Calculated properties

baddeleyite-type HfO₂, N_O–S_O center, charge 0, spin 1/2, on the O site with 4 Hf at a mean 2.20 Å and the O site with 3 Hf at a mean 2.08 Å, about C1 symmetry, nucleus: Hf with 5 O at 2.06 to 2.25 Å, 1 N at 2.18 Å and 1 S at 2.59 Å, 2.18 Å from the atom with the most spin by DD-PBE0 on HSE06 geometries (remark: this charge is never the stable one; the isotropic part lacks core polarization) => ¹⁷⁷Hf isotropic hyperfine parameter a_iso -18.0 MHz, ¹⁷⁷Hf dipolar HFC A_dip (A∥ = A_iso + 2A_dip) 2.04 MHz